Calculated properties

Q: What does DFT (r2SCAN) give for SrZnCdF6 in #149 (under biaxial strain of +2% in the (0001) plane, other dimensions fixed)?
A: The E_strain is 6.376 meV/atom and the mean in-plane normal stress in the tension-positive convention is 3.194 GPa.

Task: estimate the PET-MAD-S 1.6 (machine-learned potential) result for Cu4Sn in #87 ((001) plane strained biaxially by +1.6%).
Answer: E_strain 0.766 meV/atom and mean in-plane normal stress in the tension-positive convention 0.374 GPa

Task: estimate the PET-OMat-S (machine-learned potential) result for CdSnAsSb in #160 ([0001] axis strained uniaxially by +3%).
Answer: E_strain 4.660 meV/atom and uniaxial normal stress (compression negative) 1.453 GPa

Q: What does optPBE-vdW give for MgCd3SeTe3 in #25 ([010] axis strained uniaxially by -2%)?
A: The E_strain is 1.722 meV/atom and the uniaxial normal stress (compression negative) is -0.765 GPa.

Q: What does PBEsol+D3(BJ) give for Ag2GaBSSe3 in #1 ((001) plane strained biaxially by -1%)?
A: The E_strain is 0.884 meV/atom and the mean in-plane normal stress in the tension-positive convention is -0.712 GPa.

Task: estimate the DFT (r2SCAN) result for ScAl5N6 in #156 (under biaxial strain of +3% in the (0001) plane, other dimensions fixed).
Answer: E_strain 27.58 meV/atom and mean in-plane normal stress in the tension-positive convention 12.78 GPa

Task: estimate the PET-OMAD-S+D3(BJ) (machine-learned potential) result for TiAuIn in #216 ((001) plane strained biaxially by +1%).
Answer: E_strain 2.048 meV/atom and mean in-plane normal stress in the tension-positive convention 1.676 GPa

Q: What does DFT (PBEsol) give for VCoGe in #194 ((0001) plane strained biaxially by -0.8%)?
A: The E_strain is 2.243 meV/atom and the mean in-plane normal stress in the tension-positive convention is -3.612 GPa.

Q: What does MACE-MPA-0 (machine-learned potential) give for LaRhP in #109 ([110] axis strained uniaxially by -0.8%)?
A: The E_strain is 0.384 meV/atom and the uniaxial normal stress (compression negative) is -0.752 GPa.

Q: What does DFT-LDA give for Cd4SSe2Te in #160 (under biaxial strain of +2% in the (10-10) plane, other dimensions fixed)?
A: The E_strain is 8.078 meV/atom and the mean in-plane normal stress in the tension-positive convention is 2.209 GPa.

Task: estimate the PBE0 result for B5P3AsSb in R3m (+5.4% shear strain between [1-100] and [0001]).
Answer: E_strain 14.93 meV/atom and shearing stress 6.672 GPa

Task: estimate the DFT (r2SCAN) result for PdP2 in #15 (uniaxial strain ∥ [001]: -2.4%, transverse dimensions constant).
Answer: E_strain 11.50 meV/atom and uniaxial normal stress (compression negative) -9.312 GPa